Simulation summary

Compound, System, Method, Remark, Highest harmonic vibrational frequency of the defect atoms (host fixed) [cm⁻¹], Bader charge of that Cl [e]
Cl_O in low-density a-InGaZnO4 (5.53 g/cm³), "charge -1, as a chloride ion, with two electrons trapped near it, with Cl bonded to In at 2.53 Å", r2SCAN, "a learned potential made the glass; in a larger cell the conduction band may take its electrons; the ion has left its site, so it's more like an interstitial near a neutral vacancy", 226, -0.70